## LaZn3As3 (lanthanum zinc arsenide) [Pnma]
r²SCAN results
computed band gap: 0.36 eV

## Nb4Sn3 intermetallic [I4/mmm]
r²SCAN results
bulk modulus: 146 GPa